First-principles data

Task: estimate the RPBE on r2SCAN geometries result for B substituting for Zr in amorphous Zr41Si11N48 (averaged over sites) (remark: not checked against measurements; a learned potential made the glass; some hops don't start from their lowest state; sites were chosen for an easy hop of the host's atom).
Answer: migration barrier into a neighboring Zr vacancy 1.17 eV

Task: estimate the r²SCAN result for K substituting for Zr in amorphous ZrB2 (averaged over sites) (remark: not checked against measurements; a learned potential made the glass; only 2 sites gave a value; sites were chosen for an easy hop of the host's atom).
Answer: migration barrier into a neighboring Zr vacancy 0.35 eV and vacancy-assisted diffusion activation energy measured from the Zr self-diffusion value (difference of migration barriers, less the binding to the vacancy) -1.73 eV